Calculated properties

compound; symmetry; system; observed; method; result
intermetallic La₃Pd₆Ga₂; Im3̄m; -; -; r²SCAN; "G 38 GPa; elastic modulus 98 GPa"
intermetallic LaGaSn; P3m1; -; -; r²SCAN; "visible light transmission (VLT) at 10 nm film thickness 22 %; localized surface plasmon resonance quality factor −ε1/ε2 at 633 nm 0.00; reflectance at 633 nm 48 %; polarised reflectance contrast ΔR at 633 nm 2 points"
Bi₂NiO₆ (bismuth nickel oxide); P4₂/mnm; -; -; r²SCAN; volume per atom 12.5 Å³/atom
Ti9SnO20; I-4; element: O; -; HSE06, with a core hole and no reference; mean O 1s BE (HSE06 with a core hole) 526.28 eV
BGO (Bi₄Ge₃O₁₂); -; temperature: 300; thermal conductivity = 2.59 W/(m K) (eulytine, single crystal, 300 K); HSE06; "largest eigenvalue of the κl tensor at 300 K (HSE06 + BTE) 2.16 W m-1 K-1; mean lattice contribution to the thermal conductivity at 300 K with all elements monoisotopic (Boltzmann equation, HSE06) 2.18 W m-1 K-1; four-phonon scattering fraction for heat-carrying phonons at 300 K (BTE, HSE06) 11.0 %; phonon mean free path at 50% cumulative lattice thermal conductivity at 300 K (BTE, HSE06) 64.1 nm; a-axis lattice thermal conductivity at 300 K (BTE, HSE06) 2.16 W m-1 K-1; κL along b at 300 K (BTE, HSE06) 2.16 W m-1 K-1"
CaZr₅O₁₁ (calcium zirconium oxide); Cmcm; -; -; HSE06; "theoretical minimum direct band gap 5.69 eV; theoretical fundamental gap including spin–orbit effects 5.46 eV"
Zr4GeSi3; P21/m; -; -; r²SCAN; volume per atom 17.9 Å³/atom
ordered Mg₀.₅Hg₀.₅Se; Pmn2₁; -; -; strained cells' levels (r²SCAN, without spin-orbit coupling); deformation potential Ξ of the conduction band 3.5 eV